{"compound": "amorphous WO3 surface (4.1 OH nm⁻²) representing the native oxide on W compared with the amorphous SiO2 surface (4.1 OH nm⁻²)", "system": "initial uptake of bis(acetylacetonato)dicarbonylruthenium with no inhibitor, precursor gas at 10 Pa", "method": "transition-state theory on rev-vdW-DF2//r²SCAN+rVV10 (no better than guessing on published processes)", "remark": "this method missed its lab check on sticking probabilities; first steps on ideal surfaces, not a film's selectivity; one patch of a glass that a learned potential made; the slab has a lower form; this approach missed its lab check on selectivity; uptake on SiO2 is rough; uptake on oxidised W may be too high", "lg of the uptake rate on surface-oxidised W relative to that on SiO2, at 250 °C": 4.6, "lg of the uptake rate on surface-oxidised W relative to that on SiO2, at 350 °C": 3.1}